Calculations on an arsenic interstitial in VMoC (space group P3m1) with r²SCAN yield a ΔV on adding one As atom of 20.4 Å3 and a net cell magnetic moment change ΔM for one added As atom of 0.00 Bohr magnetons. Calculations on an arsenic interstitial in Co13Ir2 (space group P-1) with r²SCAN yield a ΔV on adding one As atom of 16.5 Å3 and a net cell magnetic moment change ΔM for one added As atom of -1.72 Bohr magnetons. Calculations on an arsenic interstitial in Pt2Ge3 (space group Pnma) with r²SCAN yield a ΔV on adding one As atom of 23.7 Å3 and a net cell magnetic moment change ΔM for one added As atom of 0.00 Bohr magnetons.